Simulation summary

Compound	Space group	Case	Method	Remark	Result	measured
Nb3Co2PtSi3	P3m1, no. 156	-	SevenNet-l3i5 (machine-learned potential)	-	shear modulus (Hill average) 33.49 GPa; Young's modulus (Hill average) 94.05 GPa; elastic constant C11 200.5 GPa; elastic constant C12 147.0 GPa; elastic constant C13 145.0 GPa; elastic constant C33 200.1 GPa	-
Yb4As2O	I4/mmm, no. 139	-	MACE-MPA-0 (machine-learned potential)	-	volume 21.9 Å³ per atom	-
AgS2TaO7	Cmcm, no. 63	-	r2SCAN+D3(BJ)	-	median energy of the optical transitions 7.915 eV	-
Mn2N	P42/mnm, no. 136	-	PBEsol+SOC	-	density of states within about 0.2 eV of the Fermi level 0.881 states/eV per atom; largest spin moment on one atom 2.269 μB; largest orbital moment on one atom, in size 0.020 μB	Mn2N (orthorhombic, Pbcn): ordered moment = 1.6 μB (for Mn, 120 K)
SrLu2HfO6	R-3	-1% biaxial strain in the (0001) plane	PBEsol	-	computed band gap 4.08 eV	-
Ru9Ni	P-6m2, no. 187	-	PET-OMat-S (machine-learned potential)	-	bulk modulus 281 GPa	-
HfZrV6Ge4	Amm2, no. 38	(001)-plane biaxial strain: +2.4%	HISS	doubtful: the average over energy may be far from the value at the Fermi level itself, and can even change the other way	density of states within about 0.4 eV of the Fermi level 0.285 states/eV per atom	-
Ba2GdNbO6	Fm-3m	-	TM	-	largest spin moment on one atom 6.732 μB	-